{"compound": "YPSe3S", "space_group": "P-1", "method": "HSE", "calculated 1L band gap [eV]": 2.51}
{"compound": "Tl6TeS2", "space_group": "P31m", "method": "HSE", "calculated 1L band gap [eV]": 1.98}
{"compound": "PdZrTe2", "space_group": "P3m1", "method": "r2SCAN+rVV10", "calculated 1L band gap [eV]": 0.83, "calculated lowest single-layer direct bandgap [eV]": 1.23, "calculated monolayer band gap with spin-orbit coupling [eV]": 0.66}
{"compound": "Ge3As2Se6", "space_group": "R-3m", "method": "HSE", "calculated 1L band gap [eV]": 0.61}
{"compound": "Cu3(TeO3)2Br2", "space_group": "C2/m", "method": "HSE", "calculated 1L band gap [eV]": 3.09}
{"compound": "PtSn3S8", "space_group": "R-3m", "method": "HSE", "calculated 1L band gap [eV]": 2.42}
{"compound": "Mn2Ga2S5", "space_group": "P-3m1", "method": "HSE", "calculated 1L band gap [eV]": 1.66}
{"compound": "Sb2S6O21", "space_group": "P-1", "method": "r2SCAN+rVV10", "calculated 1L band gap [eV]": 5.03, "calculated lowest single-layer direct bandgap [eV]": 5.10, "calculated monolayer band gap with spin-orbit coupling [eV]": 4.86}